{"compound": "TiC", "space_group": "Fm-3m, cubic", "system": "Rh dissolved, rich limits from the elemental reference phases or the onset of spontaneous vacancy formation, neglecting secondary compound phases", "method": "RPBE on r2SCAN geometries", "remark": "the same calculation in r2SCAN missed its lab check; this route is in doubt", "equilibrium Ea for Ti-vacancy-assisted diffusion from the ground-state site, Ti-rich [eV]": 8.40, "Q (V_Ti mechanism, equilibrium, C-rich, from the most stable site) [eV]": 7.90}